First-principles data

Task: estimate the r2SCAN result for trigonal CsAlMo2O8 (caesium aluminium molybdate) (P-3m1).
Answer: density 3.66 g/cc, decomposition energy (negative if stable) -21 meV atom⁻¹ and cohesive energy 5.64 eV atom⁻¹

Q: What does optB86b-vdW give for Mg2SCl2 (R-3m)?
A: The density is 2.47 g/cc and the decomposition energy (negative if stable) is 3 meV atom⁻¹.

Task: estimate the r2SCAN result for tetragonal intermetallic MgRhZn2 (I4/mmm).
Answer: density 7.51 g/cc, decomposition energy (negative if stable) 18 meV atom⁻¹, cohesive energy 2.93 eV atom⁻¹ and Fermi-level density of states 0.35 per eV per atom

Q: What does optB86b-vdW give for tetragonal TlGaS2 (thallium thiogallate) (I4/mcm)?
A: The density is 5.96 g/cc and the decomposition energy (negative if stable) is 28 meV atom⁻¹.
Measurements on TlGaS2 (C2/c) find a density of 5.72 g/cm³ (single crystal, 293 K).

Task: estimate the PBE result for BaLaGa (Cmcm).
Answer: density 4.88 g/cc, decomposition energy (negative if stable) 55 meV atom⁻¹, cohesive energy 3.25 eV atom⁻¹ and Fermi-level density of states 1.43 per eV per atom

Task: estimate the LDA result for rhombohedral intermetallic SmPd2Au3 (R3m).
Answer: density 14.82 g/cc and Fermi-level density of states 0.23 per eV per atom

Q: What does r2SCAN give for tetragonal intermetallic UHf2Hg2 (I4/mmm)?
A: The density is 14.86 g/cc, the decomposition energy (negative if stable) is 210 meV atom⁻¹, the cohesive energy is 3.75 eV atom⁻¹ and the Fermi-level density of states is 0.82 per eV per atom.

Task: estimate the r2SCAN+U result for Ruddlesden-Popper MnO4Sr2.
Answer: density 5.45 g/cc

Task: estimate the r2SCAN result for cubic palladium thallium hydride Pd3TlH (Pm-3m).
Answer: density 12.72 g/cc, cohesive energy 3.63 eV atom⁻¹ and Fermi-level density of states 0.079 per eV per atom

Task: estimate the r2SCAN+rVV10 result for β-lithium orthophosphate.
Answer: density 2.54 g/cc, decomposition energy (negative if stable) -156 meV atom⁻¹ and cohesive energy 5.09 eV atom⁻¹
Experiment gives it a density of 2.46 g/cm³ (lithiophosphate, measured specific gravity).

Q: What does r2SCAN+rVV10 give for hexagonal potassium copper telluride KCuTe (P-6m2)?
A: The density is 4.53 g/cc, the decomposition energy (negative if stable) is 10 meV atom⁻¹ and the cohesive energy is 3.20 eV atom⁻¹.

Task: estimate the r2SCAN result for cubic NbO (niobium(II) oxide) (Pm-3m).
Answer: density 7.23 g/cc, decomposition energy (negative if stable) -51 meV atom⁻¹, cohesive energy 6.85 eV atom⁻¹ and Fermi-level density of states 0.35 per eV per atom
Experimentally, NbO (Pm-3m) has a density of 7.3 g/cm³ (cubic, theoretical density) and a cohesive energy of 7.3 eV per atom (heat of atomization of crystalline solid).

Q: What does r2SCAN give for tetragonal Ba3Cl2In2O5 (I4/mmm)?
A: The density is 5.79 g/cc, the decomposition energy (negative if stable) is -4 meV atom⁻¹ and the cohesive energy is 4.81 eV atom⁻¹.

Task: estimate the r2SCAN result for triclinic lithium aluminum tantalum oxide Li7AlTa2O10 (P-1).
Answer: density 5.50 g/cc, decomposition energy (negative if stable) 16 meV atom⁻¹ and cohesive energy 5.69 eV atom⁻¹

Task: estimate the r2SCAN+rVV10 result for PbCl2-type BaBrCl (Pnma).
Answer: density 4.54 g/cc, decomposition energy (negative if stable) -21 meV atom⁻¹ and cohesive energy 4.50 eV atom⁻¹
Experimentally, BaBrCl (Pnma) has a density of 4.5 g/cm³ (Eu-doped).

Task: estimate the r2SCAN+rVV10 result for monoclinic TlCl3 (thallic chloride) (C2/m).
Answer: density 4.66 g/cc and cohesive energy 2.51 eV atom⁻¹
As measured, it has a density of 4.7 g/cm³ (298 K) and a cohesive energy of 209 kcal/mol (298 K).

Task: estimate the r2SCAN+rVV10 result for trigonal BaGeHIn (P3m1).
Answer: density 5.76 g/cc, decomposition energy (negative if stable) -34 meV atom⁻¹ and cohesive energy 3.41 eV atom⁻¹

Task: estimate the PBE result for orthorhombic intermetallic Pt2In5 (Cmcm).
Answer: density 9.80 g/cc, decomposition energy (negative if stable) 24 meV atom⁻¹, cohesive energy 3.62 eV atom⁻¹ and Fermi-level density of states 0.36 per eV per atom

Task: estimate the r2SCAN result for Ba2Y2Pd3Pt (Pmm2).
Answer: density 7.48 g/cc, cohesive energy 4.60 eV atom⁻¹ and Fermi-level density of states 0.62 per eV per atom

Task: estimate the r2SCAN result for tetragonal radium scandium oxide Ra2Sc2O5 (I4/mmm) (no spin).
Answer: density 6.78 g/cc and cohesive energy 6.09 eV atom⁻¹

Task: estimate the r2SCAN result for cubic ordered Mg0.5Zn0.5Ag (Fm-3m).
Answer: density 7.66 g/cc, decomposition energy (negative if stable) 4 meV atom⁻¹, cohesive energy 2.36 eV atom⁻¹ and Fermi-level density of states 0.25 per eV per atom

Task: estimate the r2SCAN result for cubic intermetallic PaRu3Be (Pm-3m) (no spin).
Answer: density 12.14 g/cc, cohesive energy 6.17 eV atom⁻¹ and Fermi-level density of states 0.522 per eV per atom

Q: What does r2SCAN give for YPtZn (Pnma)?
A: The density is 9.98 g/cc, the decomposition energy (negative if stable) is -68 meV atom⁻¹, the cohesive energy is 4.80 eV atom⁻¹ and the Fermi-level density of states is 0.48 per eV per atom.

Task: estimate the rev-vdW-DF2 result for trigonal indium telluride InTe3 (P-3m1).
Answer: density 5.79 g/cc, decomposition energy (negative if stable) 94 meV atom⁻¹ and Fermi-level density of states 0.06 per eV per atom

Task: estimate the r2SCAN+rVV10 result for tetragonal O4PbSi (I41/amd).
Answer: density 7.20 g/cc, decomposition energy (negative if stable) 116 meV atom⁻¹ and cohesive energy 5.15 eV atom⁻¹

Task: estimate the r2SCAN result for orthorhombic BaZnF4 (barium zinc fluoride) (Cmc21).
Answer: density 5.21 g/cc, decomposition energy (negative if stable) 2 meV atom⁻¹ and cohesive energy 4.58 eV atom⁻¹

Task: estimate the r2SCAN+rVV10 result for orthorhombic potassium zinc telluride K2ZnTe2 (Ibam).
Answer: density 3.81 g/cc, decomposition energy (negative if stable) -51 meV atom⁻¹ and cohesive energy 2.74 eV atom⁻¹

Task: estimate the r2SCAN result for monoclinic scandium hafnium nitride ScHf10N12 (C2/m).
Answer: density 12.09 g/cc, decomposition energy (negative if stable) -2 meV atom⁻¹, cohesive energy 7.39 eV atom⁻¹ and Fermi-level density of states 0.23 per eV per atom

Task: estimate the r2SCAN result for orthorhombic Li2MgGeO4 (lithium magnesium germanate) (Pnma).
Answer: density 3.35 g/cc, decomposition energy (negative if stable) -13 meV atom⁻¹ and cohesive energy 4.87 eV atom⁻¹

Task: estimate the r2SCAN result for ThPtAu2 (Pmmn).
Answer: density 16.51 g/cc, cohesive energy 5.46 eV atom⁻¹ and Fermi-level density of states 0.35 per eV per atom

Task: estimate the r2SCAN result for monoclinic intermetallic Th2Rh2Pb (C2/c).
Answer: density 12.44 g/cc, decomposition energy (negative if stable) 149 meV atom⁻¹, cohesive energy 5.84 eV atom⁻¹ and Fermi-level density of states 0.41 per eV per atom

Task: estimate the r2SCAN result for orthorhombic intermetallic MgPtAl (Pnma).
Answer: density 8.16 g/cc, decomposition energy (negative if stable) -16 meV atom⁻¹, cohesive energy 4.58 eV atom⁻¹ and Fermi-level density of states 0.30 per eV per atom